According to HSE06, rhombohedral TiZrBSe [R3m] (remark: doubtful: it includes the strain energy of another functional's geometry) has a heat of formation of -1.08 eV per atom.
According to evGW0@r2SCAN, orthorhombic strontium zirconium oxide SrZrO3 [Pnma] (+2% biaxial strain in the (001) plane, other dimensions held) has a calculated Eg of 5.46 eV.
According to PBE0, trigonal Hf2N2S [P-3m1] (+2.25% uniaxial strain along [0001]) has a calculated Eg of 2.43 eV.
According to PBEsol, tetragonal NbLa2AsO8 [I-4m2] has an ε(0) of 11.9.